First-principles data

1. CdSb2Sn (No. 160), (11-20)-oriented surface, 6.9 Å slab: PET-OMat-S (machine-learned potential) E_surf 0.3 J/m2
2. tetragonal lead tungsten oxide, (0 0 1)-oriented surface, 5.8 Å slab: LDA E_surf 0.4 J/m2
3. B2 CuPd, (1 1 0)-oriented surface, 10.5 Å slab: PBEsol E_surf 1.8 J/m2
4. selenium monosulfide (No. 123), (0 0 1)-oriented surface, 16.5 Å slab: r²SCAN (remark: doubtful: it includes the strain energy of another functional's geometry) E_surf 0.0 J/m2
5. lanthanum dodecaboride (No. 225), (0 0 1)-oriented surface, 3.8 Å slab: PBE+rVV10L (remark: doubtful: it includes the strain energy of another functional's geometry) E_surf 3.4 J/m2
6. rutile hafnium(IV) oxide, (0 0 1)-oriented surface, 14.6 Å slab: PBE E_surf 1.8 J/m2
7. CoNiSi4 (No. 166), (11-20)-oriented surface, 5.7 Å slab: r²SCAN E_surf 1.8 J/m2
8. AlCu3In2O6 (No. 12), (1 0 0)-oriented surface, 7.0 Å slab: MACE-MPA-0 (machine-learned potential) E_surf 1.6 J/m2
9. Ga2Al3As5 (R3m), (11-20) surface, 6.1 Å film: PBE E_surf 0.7 J/m2
10. ordered ZnS0.5Se0.5 (No. 160), (11-20)-oriented surface, 7.8 Å slab: PBEsol E_surf 0.4 J/m2
11. WAlN2 (P3m1), (11-20) surface, 5.9 Å film: PET-OMat-S (machine-learned potential) E_surf 1.6 J/m2
12. MoPb2 (No. 180), (0001)-oriented surface, 10.1 Å slab: EAM (force field) E_surf -0.2 J/m2
13. wurtzite InP (P63mc), (10-10) surface, 10.9 Å film: MACE-MPA-0 (machine-learned potential) E_surf 0.5 J/m2 [expt.: InP (F-43m): surface energy = 0.86 J/m² ((110) face, fracture surface energy)]
14. antifluorite dimagnesium silicide, (1 1 0)-oriented surface, 4.5 Å slab: PBEsol E_surf 0.8 J/m2
15. tetragonal SiS2 (I-42d), (110) surface, 11.7 Å film: LDA (remark: doubtful: it includes the strain energy of another functional's geometry) E_surf 0.8 J/m2
16. CaCoMnP2 (No. 119), (1 0 0)-oriented surface, 5.7 Å slab: PBEsol (remark: doubtful) E_surf 2.0 J/m2
17. InBi (P63/mmc), (11-20) surface, 8.7 Å film: r²SCAN (remark: doubtful: it includes the strain energy of another functional's geometry) E_surf 0.3 J/m2
18. wurtzite aluminium arsenide (No. 186), (10-10)-oriented surface, 6.9 Å slab: PET-MAD-S 1.6 (machine-learned potential) E_surf 0.7 J/m2
19. CdClS2Sb (No. 62), (0 0 1)-oriented surface, 6.4 Å slab: MS2 (remark: doubtful: it includes the strain energy of another functional's geometry) E_surf 0.3 J/m2
20. rock-salt TaC (Fm-3m), (110) surface, 9.4 Å film: LDA (remark: doubtful: it includes the strain energy of another functional's geometry) E_surf 3.9 J/m2 [expt.: TaC (phase not stated): mean surface energy = 1.29 J/m² (1373 K)]
21. fcc nickel, (0 0 1)-oriented surface, 10.6 Å slab: PET-OMat-S (machine-learned potential) E_surf 2.4 J/m2 [expt.: Ni (Fm-3m): mean surface energy = 1.9 J/m²]
22. ordered Ca0.75Sr0.25 (No. 221), (1 1 1)-oriented surface, 6.4 Å slab: PBEsol E_surf 0.5 J/m2
23. C2PbSi (No. 160), (11-20)-oriented surface, 6.8 Å slab: PBE+D3 (remark: doubtful: it includes the strain energy of another functional's geometry) E_surf 0.5 J/m2
24. B1 zirconium(IV) carbide, (0 0 1)-oriented surface, 4.7 Å slab: PBE E_surf 1.7 J/m2 [expt.: ZrC (Fm-3m): mean surface energy = 0.9 J/m²]
25. AgCuIn4 (I422), (100) surface, 13.5 Å film: PET-MAD-S 1.6 (machine-learned potential) E_surf 0.6 J/m2
26. lithium zinc nitride (No. 216), (1 1 0)-oriented surface, 8.6 Å slab: PBEsol E_surf 1.2 J/m2
27. MnP-type chromium(III) phosphide (No. 62), (0 0 1)-oriented surface, 11.9 Å slab: MACE-MPA-0 (machine-learned potential) E_surf 2.0 J/m2
28. AlCu4 (No. 166), (10-11)-oriented surface, 9.0 Å slab: LDA (remark: doubtful: it includes the strain energy of another functional's geometry) E_surf 1.5 J/m2
29. ilmenite sodium metaantimonate, (10-11)-oriented surface, 18.0 Å slab: r²SCAN (remark: doubtful: it includes the strain energy of another functional's geometry) E_surf 1.1 J/m2
30. HgCd2SeTe2 (I-4m2), (100) surface, 6.9 Å film: revPBE+D3 (remark: doubtful: it includes the strain energy of another functional's geometry) E_surf 0.3 J/m2
31. Au (Im-3m), (111) surface, 7.5 Å film: LDA (remark: doubtful: it includes the strain energy of another functional's geometry) E_surf 1.4 J/m2 [expt.: Au (fcc, Fm-3m): mean surface energy = 1.4 J/m²]
32. ordered Mg0.5Zn0.5O (No. 166), (10-10)-oriented surface, 5.2 Å slab: LDA (remark: doubtful: it includes the strain energy of another functional's geometry) E_surf 2.0 J/m2